Simulation summary

According to r²SCAN, B4 GaN with 4.17% As occupancy of the anion site (variable-cell relaxation to zero stress, Ga$_{48}$N$_{46}$As$_{2}$ supercell) (remark: not checked against measurements) has a stiffened longitudinal acoustic velocity along c of 7.94 km s⁻¹.
At the HSE06 level, Mg and Mo co-doped wurtzite GaN (37.5% and 12.5% of cation sites, respectively) (unstressed, disorder represented by a single Ga$_{24}$Mg$_{18}$Mo$_{6}$N$_{48}$ quasirandom cell) (remark: not checked against measurements) shows a stiffened longitudinal acoustic velocity along c of 6.42 km s⁻¹.
According to PBEsol, wurtzite ZnO with Zr on 4.17% of the cation sites and compensating vacancies on 4.17% of the cation sites (stress-free, one quasi-random Zn44Zr2O48 cell) (remark: not checked against measurements; the gap is narrow, which makes responses unsure) has a stiffened longitudinal acoustic velocity along c of 5.49 km s⁻¹.
According to r²SCAN+rVV10, wurtzite-type ZnS with calcium substituted on 33.3% of the cation sites (unstressed, disorder represented by a single Zn$_{32}$Ca$_{16}$S$_{48}$ quasirandom cell) (remark: not checked against measurements) has a stiffened longitudinal acoustic velocity along c of 4.37 km s⁻¹.